DFT results

(001) LiCuGa2O4 surface [Pc, #7] / DFT-r2SCAN / surface energy γ: 1.21 J/m2
ScMg3 [I-43m], (211) surface / DFT-r2SCAN / surface energy γ: 0.94 J/m2